## AlW$_4$Ta$_5$ (1 1 0) (#123), 9.2-Å-thick slab
DFT (r2SCAN) results
remark: doubtful
density of states N(E) averaged over approximately E$_F$ ± 0.2 eV: 0.683 states/eV per atom